{"compound": "ThCo2B2", "space_group": "I4/mmm", "method": "DFT (r2SCAN)", "density [g/cm³]": 9.80, "atomization energy per atom [eV atom⁻¹]": 6.03, "total density of states (TDOS) at E_F [per eV per atom]": 0.333}
{"compound": "La2N3Ru", "space_group": "No. 71", "method": "DFT-PBEsol", "ΔE_f [eV atom⁻¹]": -1.03}
{"compound": "CeNa2O3", "space_group": "No. 12", "method": "r²SCAN+rVV10", "mean atomic volume [A^3/atom]": 14.0}
{"compound": "Li2GeTe2", "space_group": "Pmn21", "method": "r²SCAN+rVV10", "ΔE_f [eV atom⁻¹]": -0.66}
{"compound": "AuLi2", "space_group": "No. 140", "method": "r²SCAN, from the optical spectrum", "plasma frequency of the conduction electrons [eV]": 6.15}
{"compound": "AgAuTe", "space_group": "No. 63", "method": "HSE06 with spin-orbit coupling", "HSE06 spin splitting at the conduction band minimum [meV]": 0.000, "HSE06+SOC band gap [eV]": 0.39, "VB-edge spin splitting Δ_v from HSE06 [meV]": 0.000, "Rashba spin-orbit coupling parameter at the bottom of the conduction band in HSE06 [eV Å]": 0.00, "α_R (VBM, HSE06) [eV Å]": 0.00, "direct–fundamental bandgap difference ΔE_g in HSE06 with SOC [eV]": 0.43}
{"compound": "Pb3S17Zn17", "space_group": "No. 156", "method": "DFT (r2SCAN)", "mean atomic volume [A^3/atom]": 20.7}
{"compound": "O13V4W", "space_group": "No. 6", "method": "DFT (r2SCAN)", "remark": "without LO-TO splitting", "ω_max(Γ) [cm^-1]": 1027}
{"compound": "BeCoRhTi", "space_group": "No. 216", "method": "DFT (r2SCAN)", "intrinsic resistivity at 300 K [μΩ cm]": 11.0}
{"compound": "AsCl3P2Si3", "space_group": "No. 157", "method": "r²SCAN+rVV10", "m_e* [m₀]": 0.33}
{"compound": "SnSb2Te", "space_group": "R-3m", "method": "DFT (r2SCAN)", "density [g/cm³]": 6.64, "atomization energy per atom [eV atom⁻¹]": 2.68, "total density of states (TDOS) at E_F [per eV per atom]": 0.174}
{"compound": "PaGa", "space_group": "Cmcm", "method": "DFT (r2SCAN)", "net magnetization [μB per atom]": 0.00}
{"compound": "C2N4Th", "space_group": "No. 123", "method": "hybrid DFT (HSE06)", "calculated E_g^dir [eV]": 1.80}
{"compound": "KClF", "space_group": "I4/mmm", "method": "hybrid DFT (HSE06)", "high-frequency relative permittivity": 2.26, "lowest Γ-point optical vibrational wavenumber [cm^-1]": 66, "highest Γ-point phonon frequency including LO–TO splitting [cm^-1]": 496}
{"compound": "AsCaSn", "space_group": "No. 129", "method": "DFT-PBEsol", "mean atomic volume [A^3/atom]": 26.3}
{"compound": "CoHf3Ta3Te2", "space_group": "No. 189", "method": "r²SCAN+rVV10, from the Fermi surface", "average plasma frequency [eV]": 2.70}